{"compound": "Al/Ta co-substituted Pca2₁ HfO2 (Al on 6.25% of cation sites, Ta on 6.25% of cation sites)", "system": "ε_biax = -2%, (001) film, one Hf28Al2Ta2O64 SQS, monodomain, axes: 1 long, 3 along P (P = 0 in fluorite)", "method": "DFT-PBEsol", "remark": "not checked against measurements", "stiffness coefficient C44 [GPa]": 90, "stiffness coefficient C55 [GPa]": 93, "stiffness coefficient C66 [GPa]": 119}
{"compound": "reaction Ru(cymene)(chd)* + O* → Ru(cyclo[CH2CHCHCHCHCH])(cymene)* + OH* on Ru(10-11)", "system": "chd: 1,3-cyclohexadiene, cymene: p-cymene", "method": "harmonic transition-state theory on optB88-vdW//rev-vdW-DF2", "remark": "the same calculation in rev-vdW-DF2 missed its lab check on barriers", "log10 of the forward rate constant in site⁻¹ s⁻¹ at 200 °C and unit coverages": -4.6, "log10 of the forward rate constant in site⁻¹ s⁻¹ at 300 °C and unit coverages": -1.5, "log10 of the forward rate constant in site⁻¹ s⁻¹ at 400 °C and unit coverages": 0.7, "log₁₀(k_−1/s⁻¹), reverse step, per site with θ = 1 for each reacting adsorbate, T = 300 °C": -25.0}
{"compound": "Si(110) with an adlayer of H", "system": "band of the Si-H stretch of SiH bonded to Ge and two Si (one mode per cell) at the reacting site before the step H* + H* → H2(g) (at two bonded surface atoms (Ge-H and Ge-H)), 1.3 nm² per periodic cell", "method": "DFT-PBEsol", "avg. bond length (stretching bonds) [Å]": 1.508}
{"compound": "amorphous indium gallium zinc oxide with an atomic ratio of In:Ga:Zn = 1:2:1", "system": "Ga atom (neighbours O at 1.82, 1.87, 1.89 and 1.89 Å; nearest metal Zn at 2.79 Å; 3.69 Å from the defect) at interstitial H (charge 0; as H on metal; nearest metals Zn at 1.6 Å, Ga at 2.6 Å, Zn at 3.2 Å, Ga at 3.4 Å and In at 3.4 Å)", "method": "DFT-r2SCAN", "remark": "a learned potential made the glass; the structure isn't a minimum in HSE06; this method's Ga and In couplings were 30 to 70% too small in two measured radicals; the isotropic part lacks core polarization; this form is never the stable one in HSE06", "isotropic hyperfine parameter for ⁶⁹Ga [MHz]": -38.0, "⁶⁹Ga principal hyperfine coupling (smallest in magnitude) [MHz]": -35.2, "intermediate-magnitude principal component of the gallium-69 hyperfine interaction [MHz]": -38.4, "⁶⁹Ga HFC tensor principal value of greatest magnitude [MHz]": -40.3}
{"compound": "pair of neutral Rb and Ru atoms in vacuum", "system": "lowest-lying state found, rV(r)/(Z_1Z_2) in atomic units", "method": "scalar-relativistic r2SCAN", "remark": "not checked against measurements", "screening function at r = 2.2 Å": 2.67e-05, "screening function at r = 2.4 Å": -2.88e-05, "screening function at r = 2.6 Å": -7.15e-05}
{"compound": "an isolated pair of neutral Li and Ta atoms", "system": "lowest electronic state found, classical scattering by the repulsive part of the potential, by centre-of-mass energy", "method": "scalar-relativistic PBE0", "remark": "not checked against measurements", "diffusion cross-section Q⁽¹⁾ at E = 100 eV [Å²]": 2.10, "diffusion cross-section Q⁽¹⁾ at E = 300 eV [Å²]": 1.13, "diffusion cross-section Q⁽¹⁾ at E = 1000 eV [Å²]": 0.511, "diffusion cross-section Q⁽¹⁾ at E = 3000 eV [Å²]": 0.216}
{"compound": "Ce-alloyed polar Pca2₁ ZrO2 with Ce on 3.12% of cation sites", "system": "0 GPa, one Zr31CeO64 quasirandom supercell, spatially uniform +P to −P switching, cross-plane oxygen motion through Pbcm", "method": "HSE06 on r2SCAN+rVV10 geometries", "remark": "not checked against measurements", "energy barrier to polarisation reversal, ΔEb [meV per formula unit]": 162.9}
{"compound": "SiH3OC(CH3)(CHC(CH3)(O)) on an IrSi(011) surface with an outermost Si layer (Miller indices for b < a < c)", "method": "rev-vdW-DF2", "remark": "a lower, chelated state may have been missed", "ΔE_ZPE upon adsorption [eV]": -0.02, "sum of net atomic Bader charges over the adsorbate [e]": -0.86, "ΔΦ (after minus before adsorption) at one adsorbate per 1.57 nm² [eV]": -0.61, "highest harmonic wavenumber of the adsorbate [cm⁻¹]": 3081}
{"compound": "gaseous RhHCl2", "system": "name: dichlorohydridorhodium", "method": "B2GP-PLYP-D3(BJ)//ωB97X-D3(BJ)", "remark": "a ground state's spin is unsure", "ΔE_elec(singlet − triplet) [eV]": -0.03}
{"compound": "aqueous cleavage of the Si-H bond of Si(SiH3)3-H (a cluster model of silicon) by HO2⁻ (keeping its O-O bond)", "system": "associative attack at 1 molar etchant, with 3 more water molecules included explicitly", "method": "LC-ωPBE-D3(BJ)/SMD//B3LYP-D4", "remark": "this method missed its lab check", "ΔG of the reactant complex vs. separated reactants (25 °C) [kJ/mol]": 27.2, "ΔG_TS1 relative to the sum of the isolated reactants (Si–O bond making, T = 25 °C) [kJ/mol]": 42.1, "Gibbs free energy of the intermediate (adduct) relative to the separated reactants at 25 °C [kJ/mol]": 32.2, "relative Gibbs energy of TS2 (Si-H cleavage and H transfer, 25 °C, separated reactants = 0) [kJ/mol]": 88.7, "Gibbs free energy of the product complex relative to the separated reactants at 25 °C [kJ/mol]": -15.0}
{"compound": "tetragonal (P42/nmc) Hf0.5Zr0.5O2 with Sc on 6.25% of the cation sites and Ta on 6.25% of the cation sites", "system": "stress-free, one quasi-random Hf14Zr14Sc2Ta2O64 cell", "method": "DFT (LDA)", "remark": "the same calculation in r2SCAN+rVV10 missed its lab check", "tr(ε^S)/3 (static, relative)": 51.9, "lowest eigenvalue of the clamped static dielectric tensor": 19.9, "second-largest principal static permittivity at constant strain": 64.1, "largest principal static dielectric constant at fixed strain": 71.7}
{"compound": "CH3C(O)CHC(CH2)O* → CH3C(O)CHC(CH)O* + H* on the Si-terminated CoSi2(111) surface", "method": "rev-vdW-DF2", "remark": "not checked against measurements", "surface reaction energy ΔE, each adsorbate in its own cell [eV]": -0.04}
{"compound": "(11-20)-plane 180° domain wall of wz-Al0.583In0.417N", "system": "armchair IDB, one random alloy configuration, 240 sites", "method": "HSE06 on r2SCAN+rVV10 geometries", "remark": "not checked against measurements", "domain wall energy density [mJ/m²]": 257, "mean Eb for domain wall motion by one step, wall kept flat [mJ/m²]": 313}
{"compound": "reaction Al(hfac)I2* → AlI2* + hfac* on Al-terminated θ-CuAl2(001)", "system": "hfac: hexafluoroacetylacetonate", "method": "rev-vdW-DF2", "remark": "this method missed its lab check", "Ea,app (from the gas-phase reactant) [eV]": -2.30}
{"compound": "m-ZrO2", "system": "point defect C_i, charge +3, spin 1/2, about C1 symmetry, nucleus: Zr with 7 O at 2.03 to 2.25 Å and 1 C at 2.65 Å, 2.65 Å from the atom with the most spin", "method": "PBEsol on HSE06 geometries", "remark": "this charge is never the stable one; the isotropic part lacks core polarization", "⁹¹Zr anisotropic hyperfine coupling constant b (A∥ = a + 2b) [MHz]": 0.74}
{"compound": "electron-attachment-induced fragmentation of vapor-phase Mo(O)H2 into MoH2⁻ and neutral O", "method": "CCSD(T)//ωB97X-D3(BJ)", "remark": "not checked against measurements; some of this molecule's thresholds have a large triples correction", "0 K thermochemical threshold energy [eV]": 5.49}
{"compound": "amorphous Ta2O5 with 4.7 OH per 100 Å² of surface", "system": "reaction O-H* + MoO2Cl2 → O-MoOCl2(OH)*, 10 Pa gas pressure, 1.27 nm² cell", "method": "transition-state theory on r2SCAN+rVV10", "remark": "this method missed its lab check on sticking probabilities; a lower path may exist; a proton moves first, over the path's highest saddle; includes a surface proton's move; one patch of a glass that a learned potential made; other bonds change too; the slab has a lower form", "base-10 logarithm of the Arrhenius A factor for reaction from the adsorbed precursor state in s⁻¹ at 250 °C": 12.9, "lg(k/s⁻¹) for the reaction starting from the adsorbed state, 250 °C": 12.4}
{"compound": "monoclinic HfO2", "space_group": "P21/c", "system": "Nb_Hf–Va_O center, O site surrounded by 3 Hf atoms averaging 2.08 Å away, m_tot(q = -2) = 1 μB, m_tot(q = -3) = 2 μB, q = -2 not in its ground-state configuration", "method": "DFT-r2SCAN", "remark": "the spin is unsure", "generalised configuration coordinate offset ΔQ between the -2 and -3 charge states [amu^½ Å]": 3.05, "max. atomic displacement, -2/-3 [Å]": 0.19}
{"compound": "Nb3B3C", "space_group": "Cmcm", "system": "at the r2SCAN equilibrium geometry, lattice constants ordered c < a < b", "method": "r2SCAN + Boltzmann transport with a constant mean free path", "remark": "this method missed its lab check; so anisotropic that a polycrystal's value can lie far from the mean", "normal Hall coefficient at 295 K (low field along a, negative for n-type conduction) [×10⁻¹⁰ m³/C]": -5.36, "low-field ordinary Hall constant at 295 K for a field applied along the b direction (positive if hole-like) [×10⁻¹⁰ m³/C]": -1.24, "low-field ordinary Hall coeff. (295 K, B ∥ c, n-type negative) [×10⁻¹⁰ m³/C]": -5.05, "direction-averaged initial slope dρ_H/dB of the ordinary Hall resistivity at 295 K (negative if electron-like) [×10⁻¹⁰ m³/C]": -3.88}
{"compound": "4H-SiC(0001), with one OH on each top Si atom", "system": "recoil ejection of OH from the surface, kick along the outward normal to the group OH as a whole, which has 1 O-Si bond to the surface and whose O lies 0.41 Å below the highest atom, 0.98 nm² cell at 0 K", "method": "DFT-r2SCAN", "remark": "Bader's method divides the host's own bonds unreliably", "average Bader charge on the bonded Si neighbours prior to recoil [e]": 2.86}
{"compound": "Σ65 (740)[001] symmetric tilt grain boundary in fcc Cu", "method": "r2SCAN + Landauer transport", "remark": "this method missed its lab check", "RA [fΩ m²]": 0.134, "1 − T̄ (T̄ = mean electron transmission probability) [%]": 13.4, "specific Landauer conductance (per unit area) [×10¹⁵ S/m²]": 1.005}
{"compound": "Si-terminated tetragonal WSi2(112) surface with one Si atom at 2.5 Å depth replaced by Ni", "method": "rev-vdW-DF2", "remark": "this method missed its lab check on pure metals; metastable, as a structure with a displaced host atom lies lower", "substitutional defect formation energy E_f (μ_Ni from ferromagnetic bulk Ni, μ_Si from bulk Si) [eV]": 0.92, "segregation energy relative to the equivalent site 4.4 Å below the surface (negative if this site is favored) [eV]": -0.49}
{"compound": "Ga-Zn-O in the amorphous phase (Ga:Zn at. ratio 1:5)", "system": "Zn atom (bonded to 5 O; to 4 O without the defect; 2.55 Å from the defect) at interstitial H (charge -1; as a hydroxyl; nearest metals Zn at 2.2 Å, Ga at 2.3 Å, Zn at 2.5 Å, Zn at 2.6 Å and Zn at 2.7 Å)", "method": "LAK on r2SCAN geometries", "remark": "such values missed their lab check; a learned potential made the glass; metals trap two of the electrons, and in HSE06 such forms are almost never as stable as charge +1; includes a lasting rearrangement of the glass", "⁶⁷Zn quadrupolar coupling constant C_Q [MHz]": 23.3}
{"compound": "the reaction CH3NH* → CH2NH* + H* on Si-terminated C49-TiSi2(021) (axes a < c < b)", "method": "r2SCAN+rVV10//rev-vdW-DF2", "remark": "not checked against measurements; the surface itself rearranges", "surface reaction energy ΔE, each adsorbate in its own cell [eV]": 0.53}
{"compound": "gaseous WH2Cl", "system": "name: chlorodihydridotungsten", "method": "ωB97M-V//ωB97X-D3(BJ)", "multiplicity of the electronic ground state": 4}
{"compound": "wurtzite AlN with P on 2.08% of the anion sites", "system": "stress-free, Al48PN47 cell", "method": "DFT (LDA)", "remark": "the same calculation in r2SCAN+rVV10 missed its lab check", "high-frequency dielectric constant perpendicular to the c axis": 4.57, "high-frequency relative permittivity ε∞ along c": 4.81}
{"compound": "single O atom adsorbed on Ta(110)", "method": "r2SCAN+rVV10", "remark": "this method missed its lab check on barriers", "adatom migration barrier for hopping in the most favourable direction [eV]": 0.594}
{"compound": "aqueous oxidation of the Si-H bond of Si(SiH3)3-H (a cluster model of silicon) by H2O2 with NH3", "system": "3 extra explicit H2O, preassociated etchant at 1 mol/L, multistep oxidation", "method": "LC-ωPBE-D3(BJ)/SMD//B3LYP-D4", "remark": "this method missed its lab check", "ΔG of the reactant complex vs. separated reactants (25 °C) [kJ/mol]": 32.6, "ΔG_TS1 relative to the sum of the isolated reactants (Si–O bond making, T = 25 °C) [kJ/mol]": 75.0, "Gibbs free energy of the intermediate (adduct) relative to the separated reactants at 25 °C [kJ/mol]": 62.6, "relative free energy ΔG of transition state 2 (H–O formation with rupture of Si–H and O–O) at 25 °C with the separated reactants taken as zero [kJ/mol]": 151.4, "Gibbs free energy of the product complex relative to the separated reactants at 25 °C [kJ/mol]": -379.5}
{"compound": "amorphous SiO2 with 4.1 OH per 100 Å² of surface", "system": "tricarbonyl(2,3-dimethylbutadiene)ruthenium adsorbed on a full inhibitor layer of bis(dimethylamino)dimethylsilane (bound by SiMe2(NMe2)2 + H* → SiC4H12N* + C2H7N; 2.1 per nm²), in-plane cell area 1.45 nm²", "method": "ωB97M-V//r2SCAN+rVV10", "remark": "not checked against measurements; one patch of a glass that a learned potential made; the slab has a lower form", "E_ads of the molecule (negative = bound) [eV]": -0.81}
{"compound": "the reaction O2* → 2 O* on Ir(111) precovered with 5.8 O per nm²", "system": "1.03 nm² cell", "method": "r2SCAN+rVV10//rev-vdW-DF2", "remark": "not checked against measurements", "surface reaction energy ΔE, each adsorbate in its own cell [eV]": -2.07}
{"compound": "Ag", "space_group": "Fm-3m", "system": "freestanding 0.24-nm-thick (111)-oriented thin film, 1-atom-thick layer", "method": "PBEsol on rescaled r2SCAN geometries", "remark": "this method missed its lab check on elements' work functions", "Φ [eV]": 4.82}
{"compound": "N occupying the oxygen site in amorphous 1:1:2 In-Ga-Zn oxide", "system": "at an O site with original bond lengths of 1.86 and 1.88 Å (Ga–O) and 1.99 Å (Zn–O)", "method": "HSE06 (relaxed in HSE06)", "remark": "a learned potential made the glass; not checked against measurements, and a related check on crystals missed; one site in one model", "V_O filling energy per ½N2 (charge 0 vacant, -1 occupied, εF at the CBM, negative if energy is released) [eV]": -0.03, "V_O filling energy per ½N2 (charge +2 vacant, -1 occupied, εF at the CBM, negative if energy is released) [eV]": -0.77}